DFT results

DFT-PBEsol predicts that ReMoO6 (space group No. 90) has an atomic volume of 13 Å³ per atom.